| Formula | Symmetry | Theory | Result |
|---|---|---|---|
| Cs3Ge2I4Br3 | Immm | r2SCAN+rVV10 | average volume of cesium atoms by Bader partitioning 40.2 Å^3; average volume of germanium atoms by Bader partitioning 17.9 Å^3; average volume of iodine atoms by Bader partitioning 50.9 Å^3; average volume of bromine atoms by Bader partitioning 37.5 Å^3 |
| triclinic C$_2$H$_4$ONF | P$\bar{1}$ | r2SCAN+rVV10 | NN H–N separation 1.01 Å; NN C–H separation 1.09 Å; NN C–O separation 1.25 Å; NN C–F separation 1.40 Å |
| TiTaV4 | F-43m | DFT-r2SCAN | optical reflectivity R at 450 nm 60 %; optical reflectivity R at 550 nm 67 %; optical reflectivity R at 633 nm 64 %; optical reflectivity R at 650 nm 63 % |
| CsKNa2I4 | P2/m | r2SCAN+rVV10 | cesium electric field gradient (V$_{zz}$) -4.43 ×10²¹ V/m²; η$_Q$(Cs) 0.58; Cs quadrupolar coupling magnitude 0.368 MHz; highest-frequency Cs NQR line 0.076 MHz; potassium electric field gradient (V$_{zz}$) -0.86 ×10²¹ V/m²; η$_Q$(K) 0.33 |